formula & symmetry & system & functional & remark & bulk modulus K [GPa] \\
\hline
Zr$_{2}$NbRh$_{2}$ & Immm & lattice fixed to that of Zr$_{2}$NbCo$_{2}$ & DFT-HSE06 & - & 274 \\
YNbS4 & C2/c & - & MACE-MPA-0 (machine-learned potential) & - & 57 \\
ZrFe$_{5}$B$_{2}$ & Immm & - & PET-OMat-S (machine-learned potential) & - & 169 \\
Cr$_{7}$Ga$_{3}$ & C2/m & - & DFT-r2SCAN & doubtful & 90 \\
NbAg$_{4}$ & R$\bar{3}$m & - & PET-OMat-S (machine-learned potential) & - & 99 \\
V2WFe & Fm-3m & - & DFT-HSE06 & - & 252 \\
MnFe$_{8}$Co$_{3}$Pt$_{4}$ & P4mm & - & PET-OMat-S (machine-learned potential) & - & 193 \\
YRu$_{2}$BP & Cmcm & - & DFT-r2SCAN & - & 192 \\
Cd2GeO4 & Pbam & - & DFT-PBEsol & - & 166 \\
PtNiCu$_{2}$Al$_{6}$ & P3m1 & - & EAM (force field) & - & 85 \\
ZnWS4 & P2/c & - & PET-OMAD-S (machine-learned potential) & - & 24 \\
SrNi$_{3}$B & Imma & - & DFT-PBEsol & - & 109 \\
LuIn2BiTe4 & P2/m & on the lattice of LaIn2BiTe4 & DFT-r2SCAN & - & 24 \\
Sr$_{4}$In$_{6}$O$_{12}$S & I$\bar{4}$3m & - & DFT-r2SCAN & - & 66 \\
FrRbMnF$_{5}$ & Pmmm & - & DFT-PBEsol & - & 23 \\
USi$_{3}$ & Pm$\bar{3}$m & - & CHGNet 0.3.0 (machine-learned potential) & - & 164 \\